{"formula": "CdAs2", "sg": "I4122", "case": "+2% biaxial strain in the (110) plane, other dimensions held", "xc": "sX-LDA", "calculated smallest direct gap [eV]": 1.069, "median energy of optical transitions [eV]": 3.169}